Calculated properties

* aminated m-HfO2(001) (3.8 μ-NH2 and 3.8 μ-OH per nm²), HfCl4 adsorbed on a full inhibitor layer of aniline (bound by aniline + NH2* → C6H6N* + NH3; 3.8 per nm²), in-plane cell area 1.06 nm²: transition-state theory on rev-vdW-DF2//r²SCAN+rVV10 (remark: not checked against measurements; the slab has a lower form; with estimated vibrations) decadic logarithm of the molecular desorption rate constant in s⁻¹ at 150 °C 12.2
* methylated a-SiO2 (SiOCH model) with 2.8 Si-CH3 and 1.4 OH per nm², bis(1-dimethylamino-2-propoxo)copper adsorbed on a full inhibitor layer of (dimethylamino)trimethylsilane (bound by SiMe3(NMe2) + H* → SiC3H9* + C2H7N; 0.7 per nm²), in-plane cell area 1.45 nm²: r²SCAN+rVV10 (remark: one patch of a glass that a learned potential made; the slab may have a lower form) shortest adsorbate–surface Cu–H distance (Cu of the adsorbate, H of the surface) 2.62 Å, vertical distance of the precursor's Cu above the undisturbed layer's highest heavy atom 0.2 Å, net Bader charge of the adsorbed molecule 0.03 e
* bare (111) face of copper, reaction Ru(tmm)(CO)3 → Ru(tmm)(CO)2* + CO* (Ru(tmm)(CO)3 = tricarbonyl(trimethylenemethane)ruthenium) at a full inhibitor layer of butyltrihydroxysilane (bound by Si(nBu)(OH)3 → SiC4H11O3* + ½ H2; 5.4 per nm²), 1.48 nm² supercell, gas pressure 10 Pa: transition-state theory on r²SCAN+rVV10 (remark: not checked against measurements; a surface atom is drawn up, over an unknown barrier; from a constrained structure, not a true saddle; its electronic state is in doubt; the reference layer relaxed to a lower form; with estimated vibrations) kB T² d ln k/dT for the reaction from the adsorbed state at 250 °C 3.73 eV, log₁₀ of the Arrhenius prefactor for the surface reaction starting from the adsorbed state, in s⁻¹, at 250 °C 12.6, decadic logarithm of the rate coefficient in s⁻¹ for reaction out of the adsorbed state at 250 °C -23.4, decadic logarithm of the reaction probability per incident molecule at 250 °C -38.5
* amorphous WO3 with 4.1 OH per nm² (a model of tungsten's native oxide), reaction O-[C6H11]* + MoCl5 → O-MoCl4* + [C6H11]Cl at a full inhibitor layer of 3-hexyne (bound by hexyne + H* → C6H11*; 2.7 per nm²), less one molecule per cell,, 1.46 nm² cell, gas at 10 Pa: transition-state theory on r²SCAN+rVV10 (remark: not checked against measurements; a higher saddle may lie on the way; from a constrained structure, not a true saddle; may be too low, as electrons probably enter the slab's coarsely sampled conduction band; one patch of a glass that a learned potential made; with estimated vibrations) log₁₀ of the Arrhenius prefactor for the surface reaction starting from the adsorbed state, in s⁻¹, at 400 °C 13.2, decadic logarithm of the rate coefficient in s⁻¹ for reaction out of the adsorbed state at 400 °C -10.5
* bare (110) face of molybdenum, reaction MoF6 → MoF6* (between the inhibitors) at a full inhibitor layer of trimethoxy(propyl)silane (bound by Si(nPr)(OMe)3 → SiC5H13O2* + CH2O* + ½ H2; 2.0 per nm²), in-plane cell area 1.54 nm²: optB88-vdW//r²SCAN+rVV10 (remark: not checked against measurements; other bonds change too) ΔE_rxn (separated reactants → adsorbed products) -3.51 eV
* bare TiN(100) slab, WOCl4 adsorbed on a full inhibitor layer of butanethiol (bound by BuSH → C4H9S* + ½ H2; 5.6 per nm²), less one molecule per cell,, in-plane cell area 1.78 nm²: transition-state theory on rev-vdW-DF2//r²SCAN+rVV10 (remark: not checked against measurements; it binds more strongly between the inhibitors; rates may be too high at low temperature; the adsorbed precursor is ionized, so this holds only at about one per cell; the reference layer relaxed to a lower form; with estimated vibrations) Ea(molecular desorption, 400 °C) in the Arrhenius rate law 0.66 eV, decadic logarithm of the molecular desorption rate constant in s⁻¹ at 250 °C 10.3, decadic logarithm of the molecular desorption rate constant in s⁻¹ at 400 °C 11.8, decadic logarithm of the molecular desorption rate constant in s⁻¹ at 550 °C 12.6
* bare (0001) face of ruthenium, reaction Hf(NMe2)4 → C8H23HfN4* + H* (by C-H scission; Hf(NMe2)4 = tetrakis(dimethylamido)hafnium) at a full inhibitor layer of phenol (bound by phenol → C6H5O* + ½ H2; 2.5 per nm²), less one molecule per cell,, in-plane cell area 1.57 nm²: optB88-vdW//r²SCAN+rVV10 (remark: not checked against measurements) ΔE_rxn (separated reactants → adsorbed products) -1.05 eV
* bare (110) face of tungsten, reaction C2H5S* + H2O → C2H6S + OH* at a full inhibitor layer of diethyl sulfide (bound by Et2S → C2H5S* + C2H5*; 2.7 per nm²), in-plane cell area 1.48 nm²: r²SCAN+rVV10 (remark: the reference surface relaxed to a lower form) Bader partial charge on the reacting S atom in the transition-state structure -0.54 e, Bader partial charge on the reacting O atom in the transition-state structure -1.21 e, Bader partial charge on the reacting H atom in the transition-state structure 0.38 e
* OH- and NH-terminated β-Si3N4(0001) (6.0 OH/nm², 6.0 NH/nm²), reaction O-H* + Ru(C6H6)(chd) → O-Ru(C6H6)(chd·H)* (Ru(C6H6)(chd) = (benzene)(1,3-cyclohexadiene)ruthenium), 1.50 nm² supercell, gas pressure 10 Pa: transition-state theory on rev-vdW-DF2//r²SCAN+rVV10 (remark: this method missed its lab check on sticking probabilities; a lower path may exist; the saddle may be that of another motion; the slab has a lower form) kB T² d ln k/dT for the reaction from the adsorbed state at 250 °C 0.78 eV, decadic logarithm of the rate coefficient in s⁻¹ for reaction out of the adsorbed state at 250 °C 5.0, log10 of the reverse rate constant in s⁻¹ at 250 °C 12.1, log₁₀ of the forward reaction rate per surface site (s⁻¹) at 250 °C, back reaction ignored -4.1
* bare Ru(0001) versus amorphous Si3N4 with 4.3 NH2 and 4.3 NH per nm², initial uptake of tris(acetylacetonato)ruthenium with no inhibitor, precursor gas at 10 Pa: transition-state theory on optB88-vdW//r²SCAN+rVV10 (no better than guessing on published processes) (remark: r2SCAN+rVV10 missed its lab check on sticking probabilities; first steps on ideal surfaces, not a film's selectivity; one patch of a glass that a learned potential made; the slab has a lower form; this approach missed its lab check on selectivity; uptake on Ru(0001) may be too high) log10(R_Ru(0001)/R_Si3N4) for uptake at 150 °C 10.5, log10(R_Ru(0001)/R_Si3N4) for uptake at 250 °C 10.0, log10(R_Ru(0001)/R_Si3N4) for uptake at 350 °C 9.6
* amorphous MoO3 with an OH density of 4.1 nm⁻², as a model of native Mo oxide, reaction [C5H4N]H* + MoO2Cl2 → [C5H4N]MoO2Cl* + HCl at a full inhibitor layer of pyridine (bound by pyridine → C5H4N* + H*; 2.0 per nm²), in-plane cell area 1.46 nm²: HSE06-D3(BJ)//r²SCAN+rVV10 (remark: not checked against measurements; a structure isn't fully relaxed; one patch of a glass that a learned potential made) reaction energy from the separated reactants to the separated products -0.63 eV
* amorphous Al2O3 with 7.2 OH per nm², reaction O-[C4H12NSi]* + MoO2(acac)2 → O-MoO(acac)2(O[C4H12NSi])* (MoO2(acac)2 = bis(acetylacetonato)dioxomolybdenum) at a full inhibitor layer of bis(dimethylamino)dimethylsilane (bound by SiMe2(NMe2)2 + H* → SiC4H12N* + C2H7N; 1.8 per nm²), 1.11 nm² cell, gas at 10 Pa: transition-state theory on r²SCAN+rVV10 (remark: not checked against measurements; crowded by its periodic images; one patch of a glass that a learned potential made; the slab has a lower form; with estimated vibrations) log₁₀ of the Arrhenius prefactor for the surface reaction starting from the adsorbed state, in s⁻¹, at 250 °C 10.1, decadic logarithm of the rate coefficient in s⁻¹ for reaction out of the adsorbed state at 250 °C -13.9